When the (210) surface of TaTe4 (P4/mcc) is calculated with PBEsol, the work function is 4.17 eV. We ran RPBE on the (111) surface of InTe (Fm-3m) and found that its work function is 3.87 eV. When the (001) surface plane of Cu-Ga compound Cu3Ga (Pmmn) is calculated with r2SCAN, the work function is 4.59 eV. When the (0001) surface plane of Dy-Mn-Co compound Dy3Mn2Co7 (R-3m) is calculated with r2SCAN, the work function is 2.80 eV. When the (111) surface plane of Ti-Cd-Al compound TiCdAl2 (P4/mmm) is calculated with r2SCAN, the work function is 4.49 eV. We ran r2SCAN on the (10-10) surface plane of MAX-phase V2GeC and found that its work function is 4.05 eV. When the (001) surface plane of hafnium tantalum nitride HfTaN (P4/nmm) is calculated with PBEsol, the work function is 3.13 eV. When the (10-11) surface of Ba3Ru2IrO9 (R-3m) is calculated with r2SCAN, the work function is 2.90 eV. When the (30-31) surface plane of Ta-Ru compound TaRu3 (P6_3/mmc) is calculated with r2SCAN, the work function is 4.66 eV. When the (10-11) surface plane of Fe-Al compound Fe8Al3 (R-3m) is calculated with r2SCAN, the work function is 4.06 eV. When the (041) surface plane of Ba-Ag-Ga compound BaAg4Ga2 (Cmmm) is calculated with r2SCAN, the work function is 3.58 eV. When the (201) surface plane of ruthenium iridium boride Ru2IrB2 (P4/mbm) is calculated with r2SCAN, the work function is 5.01 eV. When the (20-25) surface plane of Dy-Ga compound DyGa3 (R-3m) is calculated with r2SCAN, the work function is 4.04 eV. When the (103) surface plane of ordered FeGa0.2Al0.8 (P4/mmm) is calculated with r2SCAN, the work function is 4.32 eV. We ran r2SCAN on the (100) surface plane of Hf-V-Ir compound HfVIr (Cmcm) and found that its work function is 4.20 eV. When the (310) surface plane of palladium selenide Pd8Se (I4/mmm) is calculated with r2SCAN, the work function is 4.93 eV. We ran r2SCAN on the (111) surface plane of titanium tantalum silicide Ti2TaSi2 (P4/mbm) and found that its work function is 4.32 eV. We ran r2SCAN+rVV10 on the (011) surface plane of vanadium carbide V3C2 (Cmcm) and found that its work function is 4.06 eV. When the (103) surface plane of scandium tantalum carbide Sc2TaC3 (Immm) is calculated with r2SCAN, the work function is 4.46 eV. We ran r2SCAN on the (10-13) surface plane of Nb-W-Mo compound Nb2W3Mo4 (P-3m1) and found that its work function is 4.58 eV. When the (100) surface plane of iron palladium antimonide FePdSb6 (Pn-3) (spin polarization neglected) is calculated with r2SCAN, the work function is 4.57 eV. We ran RPBE on the (010) surface plane of palladium boride Pd3B (Pnma) and found that its work function is 4.17 eV. We ran PBEsol on the (110) surface plane of cubic Cu3As and found that its work function is 4.51 eV. When the (210) surface of antiperovskite Lu3InN (Pm-3m) is calculated with r2SCAN, the work function is 3.49 eV.